DFT results

α-Sr2CrO4 by PBEsol+SOC -> average DOS within approximately ±0.2 eV of the Fermi level 0.385 states/eV per atom, largest single-site spin moment (m_max) 1.768 Bohr magnetons, maximum absolute site-resolved orbital moment m_orb 0.031 Bohr magnetons
Ti5WAu2 [P-4m2] by DFT-HSE06 -> average DOS within approximately ±0.2 eV of the Fermi level 0.609 states/eV per atom
Ta3ZrC4 [#47] by DFT (LDA) -> average DOS within approximately ±0.2 eV of the Fermi level 0.321 states/eV per atom
YAlSi [P-62m] by DFT-PBEsol -> average DOS within approximately ±0.2 eV of the Fermi level 0.317 states/eV per atom
LaPdBi2 [#129] by TASK -> average DOS within approximately ±0.2 eV of the Fermi level 0.591 states/eV per atom
Nb5C2N3 [#187] by HISS -> average DOS within approximately ±0.2 eV of the Fermi level 0.312 states/eV per atom
CaRh2GaSi [#107] by rMS-RPBEl -> average DOS within approximately ±0.2 eV of the Fermi level 0.400 states/eV per atom
Ni2CuSi [#139] by DFT-PBEsol -> average DOS within approximately ±0.2 eV of the Fermi level 0.487 states/eV per atom, avg. Fermi velocity vF 5.285 10⁵ m/s, G_Hill 68.68 GPa, Young's modulus (Voigt–Reuss–Hill average) 186.5 GPa, elastic constant C11 274.0 GPa, elastic constant C12 177.8 GPa
NbRh4Al5 [P4/mmm], on the lattice of NbNi4Al5 by BEEF-vdW -> average DOS within approximately ±0.2 eV of the Fermi level 0.296 states/eV per atom
Ag2Pt5 [#139] by DFT-PBEsol -> average DOS within approximately ±0.2 eV of the Fermi level 1.205 states/eV per atom, G_Hill 62.92 GPa, Young's modulus (Voigt–Reuss–Hill average) 172.3 GPa, elastic constant C11 322.1 GPa, elastic constant C12 155.1 GPa, elastic constant C13 188.3 GPa
BaIr2Cu [#160], -3.6% (0001) biaxial strain, out-of-plane dimension fixed by DFT (LDA) -> average DOS within approximately ±0.2 eV of the Fermi level 0.974 states/eV per atom, avg. Fermi velocity vF 2.722 10⁵ m/s
La2PtCuC [#123], in the La2CoCuC lattice by vdW-DF -> average DOS within approximately ±0.2 eV of the Fermi level 0.733 states/eV per atom
Mo2Cu [I4/mmm], on the lattice of Mo2Al by DFT (LDA) -> average DOS within approximately ±0.2 eV of the Fermi level 1.017 states/eV per atom, avg. Fermi velocity vF 3.082 10⁵ m/s
CdTi2C [#160] by HSE12 -> average DOS within approximately ±0.2 eV of the Fermi level 0.337 states/eV per atom, avg. Fermi velocity vF 5.135 10⁵ m/s
CaRuRhP2 [I-4m2], on the lattice of SrRuRhP2 by DFT-r2SCAN -> average DOS within approximately ±0.2 eV of the Fermi level 0.310 states/eV per atom, Drude plasma energy ħω_p averaged over directions 3.711 eV, unscreened plasma energy in the basal plane 4.116 eV, intraband plasma energy for polarisation parallel to the c axis 2.726 eV, direction-averaged resistivity scaling figure of merit (ρ0λ) 21.42 10⁻¹⁶ Ω m², in-plane ρλ product 17.82 10⁻¹⁶ Ω m²
Ba2CuAuO4 [#123], (100) plane strained biaxially by -3% by DFT-HSE06 -> average DOS within approximately ±0.2 eV of the Fermi level 0.248 states/eV per atom, spin polarisation in the vicinity of the Fermi level -73.80 %, average in-plane stress (tensile positive) -4.229 GPa
Nb6InSn [#200] by WC -> average DOS within approximately ±0.2 eV of the Fermi level 1.539 states/eV per atom
MgCdInBi [Pmmm], -2.4% uniaxial strain along [001], other dimensions held by DFT-r2SCAN -> average DOS within approximately ±0.2 eV of the Fermi level 0.369 states/eV per atom, avg. Fermi velocity vF 10.35 10⁵ m/s
MgPdZn2 [#139] by WC+SOC -> average DOS within approximately ±0.2 eV of the Fermi level 0.221 states/eV per atom, avg. Fermi velocity vF 10.04 10⁵ m/s
As5P3 [#156], [11-20] axis strained by +3%, remaining dimensions unchanged by vdW-DF-cx (remark: doubtful: it relaxed to a cell whose proportions differ from the given one's by over 8%) -> average DOS within approximately ±0.2 eV of the Fermi level 0.167 states/eV per atom, strain energy 6.890 meV atom⁻¹, axial stress under uniaxial loading (tensile positive) 3.148 GPa
MoCu3 [#47] by r2SCAN+rVV10 (remark: doubtful) -> average DOS within approximately ±0.2 eV of the Fermi level 0.579 states/eV per atom
ZrWIr6 [#187], in the TaWIr6 lattice by r2SCAN+D3(BJ) -> average DOS within approximately ±0.2 eV of the Fermi level 0.382 states/eV per atom
Sc2NiZn [#38], in the Y2NiZn lattice by DFT-r2SCAN -> average DOS within approximately ±0.2 eV of the Fermi level 0.995 states/eV per atom, avg. Fermi velocity vF 2.659 10⁵ m/s
V3Ag2 [I4/mmm] by vdW-DF3-opt1 -> average DOS within approximately ±0.2 eV of the Fermi level 0.762 states/eV per atom
Ti2PdAu3 [#99], in the Zr2PdAu3 lattice by DFT-HSE06 -> average DOS within approximately ±0.2 eV of the Fermi level 0.330 states/eV per atom
A15 Ti3Ir by DFT-HSE06 -> average DOS within approximately ±0.2 eV of the Fermi level 0.817 states/eV per atom
Fe3GaAl2 [#123], (001) plane strained biaxially by -2.4% by DFT-HSE06 -> average DOS within approximately ±0.2 eV of the Fermi level 0.300 states/eV per atom, spin polarisation in the vicinity of the Fermi level -43.27 %, largest single-site spin moment (m_max) 2.702 Bohr magnetons, strain energy 80.51 meV atom⁻¹, average in-plane stress (tensile positive) -15.25 GPa
RhCu2Zn3 [#123] by DFT (LDA) -> average DOS within approximately ±0.2 eV of the Fermi level 0.298 states/eV per atom
PrNiB2 [#38] by DFT-r2SCAN (remark: not the ground state) -> average DOS within approximately ±0.2 eV of the Fermi level 0.573 states/eV per atom, avg. Fermi velocity vF 2.440 10⁵ m/s, spin polarisation in the vicinity of the Fermi level 29.92 %, largest single-site spin moment (m_max) 1.915 Bohr magnetons
zinc diphosphide [#194], in the HgP2 lattice by DFT-PBEsol -> average DOS within approximately ±0.2 eV of the Fermi level 0.144 states/eV per atom
PtAlSi [#216] by DFT-r2SCAN -> average DOS within approximately ±0.2 eV of the Fermi level 0.304 states/eV per atom, avg. Fermi velocity vF 9.891 10⁵ m/s, Drude plasma energy ħω_p averaged over directions 7.270 eV, direction-averaged resistivity scaling figure of merit (ρ0λ) 10.22 10⁻¹⁶ Ω m²
RhAl5 [P-62m] by DFT-HSE06 -> average DOS within approximately ±0.2 eV of the Fermi level 0.475 states/eV per atom